GaCuTi6 (space group I4/mmm, #139) by r²SCAN → formation energy from the elements -0.2 eV atom⁻¹
Th4NiN4 (space group I4/mmm, #139), (1 1 0) facet, no spin by r²SCAN → surface energy γ 1.3 J/m²
Co2CuO3 (space group P3m1, #156) by r²SCAN+U → mean atomic volume 11 Å³/atom
CoMo3P4 (space group P-6m2, #187) by r²SCAN+rVV10 → ρ 7.15 g/cc, E_hull (compound itself excluded from the hull) 1 meV atom⁻¹, cohesion energy 5.33 eV atom⁻¹, N(E_F) 0.33 per eV per atom
Ta2Ti2Cu3O12 (space group C2/m, #12) by r²SCAN+U → largest atomic magnetic moment 0.70 μB, μ_0M 0.00 T, ferromagnetic stabilization energy relative to the lowest competing magnetic order -4 meV per magnetic atom
MnGe2O6 (space group P42/mnm) by r²SCAN → K_0 253 GPa
RuZnAg2O4 (space group P-1, #2) by r²SCAN → mean atomic volume 12 Å³/atom
vanadium oxyhydroxide (space group Pc, #7) by r²SCAN+U → mean atomic volume 8 Å³/atom
SnCoBi2O6 (space group P21/c, #14) by HSE06+D3 → mean atomic volume 12 Å³/atom
NaCdBi (space group Pnma), (201) surface by r²SCAN → vacuum work function 3.5 eV
Na2SnO3 (space group C2/c), (101) surface by r²SCAN → surface energy γ 0.8 J/m²
BiLa2S5 (space group P-1, #2) by r²SCAN+rVV10 → formation energy from the elements -1.7 eV atom⁻¹
ordered Sn0.8Ge0.2S2 (space group R-3m, #166) by r²SCAN+rVV10 → total magnetic moment per atom 0.0 μ_B/atom
PtSmGeBr7 (space group P-1, #2) by r²SCAN+rVV10 → ρ 5.30 g/cc, E_hull (compound itself excluded from the hull) 61 meV atom⁻¹
NbTiMg2O5N (space group P1, #1), (1 1 1) facet by r²SCAN → surface energy γ 1.1 J/m²
PtFe3MnB4 (space group P42mc, #105), (0 0 1) facet by r²SCAN → surface energy γ 2.2 J/m²
Al2B (space group C2/m) by r²SCAN → total magnetic moment per atom 0.0 μ_B/atom
NbSc3N4 (space group P3m1, #156) by r²SCAN → formation energy from the elements -2.0 eV atom⁻¹
SnZn2Zr2 (space group P-62m, #189) by r²SCAN → formation energy from the elements -0.4 eV atom⁻¹
Zr4Fe4Ge7 (space group I4/mmm) by r²SCAN → largest atomic magnetic moment 2.31 μB, μ_0M 0.00 T, abs(P(E_F)) 0.00 %, ferromagnetic stabilization energy relative to the lowest competing magnetic order -42 meV per magnetic atom
CaSnC2O6 (space group P21, #4) by r²SCAN → ρ 3.64 g/cc, E_hull (compound itself excluded from the hull) 104 meV atom⁻¹, cohesion energy 5.64 eV atom⁻¹
Pd9V2Ti (space group P-3m1, #164) by r²SCAN → largest atomic magnetic moment 1.82 μB, μ_0M 0.00 T, abs(P(E_F)) 0.00 %, ferromagnetic stabilization energy relative to the lowest competing magnetic order -41 meV per magnetic atom
RuSiO6 (space group P-1, #2) by r²SCAN+rVV10 (remark: the magnetic order is undecided) → largest atomic magnetic moment 1.07 μB, μ_0M 0.06 T
GeSeS3 (space group Pna21, #33) by r²SCAN+rVV10 → formation energy from the elements -0.2 eV atom⁻¹